With r2SCAN, on the structure from r2SCAN, of the electrons alone, at long wavelengths, we obtain for tetragonal Ho2O2Te [I4/mmm, No. 139] an index of refraction computed with r²SCAN of 2.523 and a r²SCAN-calculated refractive index anisotropy Δn of 0.312.